Calculated properties

formula  functional  remark  Cahill–Pohl κ_min at 300 K [W m⁻¹ K⁻¹]  Cahill minimum lattice thermal conductivity κ_min at high temperature [W m⁻¹ K⁻¹]  longitudinal sound velocity [km s⁻¹]  shear wave velocity [km s⁻¹]
a-Sb-Te-Ge (39 at.% Te and 22 at.% Ge, balance Sb)  r²SCAN+rVV10  a learned potential made the glass; its conductivities tend to be high  0.28  0.29  2.50  1.36
amorphous Al90Si10 oxide  r²SCAN+rVV10  a learned potential made the glass  1.4  1.9  8.11  4.49
a-S-Se-Ge (37 at.% Se and 6 at.% Ge, balance S)  r²SCAN+rVV10  a learned potential made the glass; its conductivities tend to be high  0.26  0.26  2.17  1.13
amorphous titanium silicon lanthanum oxide (Ti₀.₅₂Si₀.₃La₀.₁₈O₁.₉₁)  r²SCAN+rVV10  a learned potential made the glass  1.0  1.2  5.58  3.01
a-HfAlON (30.7 at.% Hf, 3.8 at.% Al, 62.2 at.% O and 3.3 at.% N)  r²SCAN+rVV10  a learned potential made the glass  0.96  1.1  5.05  2.64
a-Si₀.₂₂₁B₀.₁₄₇C₀.₆₃₂:H (32 at.% H, density 2.327 g/cm³)  r²SCAN+rVV10  a learned potential made the glass  1.8  3.1  10.1  5.78
a-As-Se-S-Ge (31 at.% Se, 19 at.% S and 18 at.% Ge, balance As)  r²SCAN+rVV10  a learned potential made the glass; its conductivities tend to be high  0.32  0.32  2.56  1.39
amorphous hafnium lead silicon oxide (Hf₀.₆₅Pb₀.₂₅Si₀.₁O₁.₇₅)  r²SCAN+rVV10  a learned potential made the glass  0.73  0.78  3.95  2.13
amorphous Ge25Se60Te15  r²SCAN+rVV10  a learned potential made the glass; its conductivities tend to be high  0.24  0.24  2.08  1.14
a-Se-Si (22 at.% Si, balance Se)  r²SCAN+rVV10  a learned potential made the glass; its conductivities tend to be high  0.23  0.24  2.04  1.10
a-SiYON (23.7 at.% Si, 15.1 at.% Y, 43.4 at.% O and 17.7 at.% N)  r²SCAN+rVV10  a learned potential made the glass  1.1  1.3  6.34  3.38
a-Se-Te-Ge (36 at.% Te and 13 at.% Ge, balance Se)  r²SCAN+rVV10  a learned potential made the glass; its conductivities tend to be high  0.23  0.23  2.08  1.12